3C-SiC (F-43m) with N on 1.56% of the Si sites (7.6×10²⁰ cm⁻³), periodic array of neutral dopants, at the undoped r2SCAN lattice, site symmetry 3m, no spin-orbit coupling; LAK on r²SCAN geometries (remark: not checked against measurements); calculated mean energy of the majority-spin N p level in the gap (above the valence band edge) 1.12 eV; calculated bottom of the majority-spin N p level in the gap (above the valence band edge) 0.94 eV; calculated top of the majority-spin N p level in the gap (above the valence band edge) 1.20 eV; majority-spin N p gap-state occupancy 100 %; share on N of the majority-spin N p level in the gap 36 %
N-substituted 4H-SiC (P63mc, 2.08% of Si atoms replaced, dopant density 1.0×10²¹ cm⁻³), periodically repeated neutral dopants, h site coordinated by 4 C, r2SCAN lattice constants of the pristine host, site symmetry 3m, no SOC; LAK on r²SCAN geometries (remark: not checked against measurements; another form is close in energy, and other methods may prefer it); calculated mean energy of the majority-spin N p level in the gap (above the valence band edge) 1.12 eV; calculated bottom of the majority-spin N p level in the gap (above the valence band edge) 1.11 eV; calculated top of the majority-spin N p level in the gap (above the valence band edge) 1.13 eV; majority-spin N p gap-state occupancy 100 %; share on N of the majority-spin N p level in the gap 35 %
SiC (polytype 3C, space group F-43m, dopant N, Si-site dopant occupancy 6.25%, concentration 3.0×10²¹ cm⁻³), periodically repeated neutral impurity with 3m point symmetry, at the pure host's r2SCAN lattice constants, SOC not included; TASK on r²SCAN geometries (remark: not checked against measurements; the valence band edge is ill-defined); calculated mean energy of the majority-spin N p level in the gap (above the valence band edge) 1.14 eV; calculated bottom of the majority-spin N p level in the gap (above the valence band edge) 0.86 eV; calculated top of the majority-spin N p level in the gap (above the valence band edge) 1.41 eV; majority-spin N p gap-state occupancy 100 %; share on N of the majority-spin N p level in the gap 34 %